First-principles data

tetragonal CsLiCdTe<sub>2</sub> (cesium lithium cadmium telluride) [I-4m2] by DFT (r2SCAN) → reciprocal of the direction-averaged inverse hole effective mass 0.536 m₀
Mg2PbMnO6 [R3] by DFT (PBEsol) (remark: doubtful) → reciprocal of the direction-averaged inverse hole effective mass 4.553 m₀
tetragonal Zn<sub>4</sub>SiGeO<sub>8</sub> [I-4] by MGGAC → reciprocal of the direction-averaged inverse hole effective mass 2.881 m₀
Cd3Zn2SeTe4 [I-4m2] by DFT (PBEsol) → reciprocal of the direction-averaged inverse hole effective mass 0.150 m₀, Voigt–Reuss–Hill shear modulus 17.16 GPa, isotropic Young's modulus in the Voigt–Reuss–Hill (VRH) scheme 45.84 GPa, C<sub>11</sub> 74.03 GPa, C<sub>12</sub> 26.19 GPa
monoclinic Sr<sub>2</sub>CdTeO<sub>6</sub> [C2/m] by DFT-LDA (remark: doubtful) → reciprocal of the direction-averaged inverse hole effective mass 2.267 m₀
Cs2SrSn2Se4 [C2/m] by DFT (r2SCAN) (remark: doubtful) → reciprocal of the direction-averaged inverse hole effective mass 0.610 m₀
triclinic Na<sub>3</sub>Cu<sub>3</sub>P<sub>2</sub>Se<sub>2</sub>S<sub>6</sub> [P1] by DFT (PBEsol) (remark: doubtful) → reciprocal of the direction-averaged inverse hole effective mass 1.254 m₀
monoclinic Ga<sub>6</sub>PAs<sub>2</sub>Sb<sub>3</sub> [Cm] by DFT (r2SCAN) (remark: doubtful: the gap is so narrow that the bands may be inverted) → reciprocal of the direction-averaged inverse hole effective mass 0.077 m₀
monoclinic TiMnO<sub>4</sub> (titanium manganese oxide) [P2/c] by LDA+U+SOC (remark: not the ground state) → reciprocal of the direction-averaged inverse hole effective mass 2.915 m₀, largest local magnetic moment (spin contribution) 2.992 μ_B, max. abs. orbital moment on a single atom 0.021 μ_B
Ag3Ga2AlSe6 [I-4] by DFT (PBEsol) → reciprocal of the direction-averaged inverse hole effective mass 0.178 m₀
rhombohedral Sc<sub>4</sub>SiGe<sub>3</sub>O<sub>14</sub> [R-3m] by DFT (r2SCAN) → reciprocal of the direction-averaged inverse hole effective mass 1.727 m₀, median optical transition energy 8.883 eV
rhombohedral ThOHCl [R-3m], 2D slab, layer count 3 by DFT (r2SCAN) → reciprocal of the direction-averaged inverse hole effective mass 3.047 m₀
monoclinic Ga<sub>2</sub>Al<sub>2</sub>NP<sub>3</sub> [Cm] by DFT (r2SCAN) → reciprocal of the direction-averaged inverse hole effective mass 0.290 m₀
monoclinic PbAtI [Cm] by DFT (r2SCAN) → reciprocal of the direction-averaged inverse hole effective mass 0.702 m₀
CaMgAgInSe4 [I-4] by N12 → reciprocal of the direction-averaged inverse hole effective mass 0.660 m₀, Voigt–Reuss–Hill shear modulus 10.52 GPa, isotropic Young's modulus in the Voigt–Reuss–Hill (VRH) scheme 29.16 GPa, highest Gamma-point phonon wavenumber of the calculated cell 266.1 cm-1, mixing energy relative to Mg<sub>2</sub>AgInSe<sub>4</sub> and Ca<sub>2</sub>AgInSe<sub>4</sub> in the I-42m structure -1.567 meV per atom, polycrystalline Poisson's ratio ν (Hill average) 0.386
AgZnVO4 [I-4] by hybrid DFT (HSE06) (remark: doubtful) → reciprocal of the direction-averaged inverse hole effective mass 5.719 m₀
SnSSe [C2/c], sheet, 2 layers by r2SCAN+D3(BJ) → reciprocal of the direction-averaged inverse hole effective mass 0.503 m₀
InGaAlTe3 [Cm] by r2SCAN+D3(BJ) → reciprocal of the direction-averaged inverse hole effective mass 0.656 m₀, mixing energy relative to Ga<sub>2</sub>AlTe<sub>3</sub> and In<sub>2</sub>AlTe<sub>3</sub> in the C2/m structure 8.661 meV per atom
monoclinic Zn<sub>7</sub>S<sub>3</sub>TeSe<sub>3</sub> [Cm] by DFT (r2SCAN) → reciprocal of the direction-averaged inverse hole effective mass 0.353 m₀, mixing energy relative to Zn<sub>7</sub>S<sub>3</sub>Te<sub>4</sub> and Zn<sub>7</sub>S<sub>3</sub>Se<sub>4</sub> in the Imm2 structure 5.894 meV per atom
monoclinic YBi<sub>2</sub>Cu<sub>3</sub>O<sub>6</sub> (yttrium bismuth copper oxide) [C2/m] by DFT (r2SCAN) (remark: doubtful) → reciprocal of the direction-averaged inverse hole effective mass 1.916 m₀
orthorhombic LaCuO<sub>3</sub> (lanthanum copper oxide) [Ama2] by DFT (PBEsol) (remark: doubtful: two programs disagree under PBEsol) → reciprocal of the direction-averaged inverse hole effective mass 2.816 m₀
monoclinic Ag<sub>2</sub>HgGeS<sub>3</sub>Te [Cm] by DFT (r2SCAN) (remark: doubtful: the gap is so narrow that the bands may be inverted) → reciprocal of the direction-averaged inverse hole effective mass 0.712 m₀
orthorhombic KLiSeO<sub>4</sub> [Imm2] by hybrid DFT (HSE06) (remark: doubtful) → reciprocal of the direction-averaged inverse hole effective mass 2.320 m₀
rhombohedral Cd<sub>4</sub>Al<sub>3</sub>GaAs<sub>4</sub>S<sub>4</sub> [R3m] by DFT (r2SCAN) → reciprocal of the direction-averaged inverse hole effective mass 0.253 m₀, mixing energy relative to CdGaAsS and CdAlAsS in the R3m structure 0.652 meV per atom
monoclinic HfPt<sub>2</sub>S<sub>2</sub>Se<sub>4</sub> [C2/m], 2D slab, layer count 2 by HISS+SOC → reciprocal of the direction-averaged inverse hole effective mass 0.562 m₀
monoclinic K<sub>2</sub>Zn<sub>2</sub>ScInCl<sub>12</sub> [C2] by DFT (PBEsol) (remark: doubtful) → reciprocal of the direction-averaged inverse hole effective mass 4.087 m₀
monoclinic W<sub>2</sub>Mo<sub>3</sub>S<sub>6</sub>Se<sub>4</sub> [Cm] by GLLB-SC → reciprocal of the direction-averaged inverse hole effective mass 0.839 m₀
rhombohedral Ba<sub>4</sub>ZrTa<sub>2</sub>RuO<sub>12</sub> [R-3m] by hybrid DFT (HSE06) (remark: doubtful) → reciprocal of the direction-averaged inverse hole effective mass 6.870 m₀
triclinic SrCa<sub>3</sub>Al<sub>4</sub>O<sub>10</sub> (strontium calcium aluminum oxide) [P1] by N12 (remark: doubtful) → reciprocal of the direction-averaged inverse hole effective mass 1.381 m₀
orthorhombic K<sub>5</sub>H<sub>4</sub>F [Immm] by DFT (r2SCAN) → reciprocal of the direction-averaged inverse hole effective mass 1.800 m₀
SrCa5Se6 [C2/m] by TM → reciprocal of the direction-averaged inverse hole effective mass 0.430 m₀
monoclinic Ca<sub>3</sub>Y<sub>3</sub>P<sub>3</sub>Te<sub>2</sub>S [Cm] by DFT-LDA (remark: doubtful: the gap is so narrow that the bands may be inverted) → reciprocal of the direction-averaged inverse hole effective mass 0.340 m₀